With HSE06 on r²SCAN geometries, we obtain for an O atom (bonded to 1 In, 2 Ga and 1 Zn; 3.86 Å from the defect) at an O vacancy (charge +2; the missing O was bonded to 1 In, 1 Ga and 1 Zn; nearest metals Ga at 2.1 Å, Zn at 2.1 Å, In at 2.5 Å, Ga at 3.0 Å and Zn at 3.4 Å) in amorphous InGaZnO4 (remark: such values missed their lab check; a learned potential made the glass; the sign means little, as η is near 1) an electric quadrupole coupling constant C_Q of the O-17 nucleus of -2.70 MHz.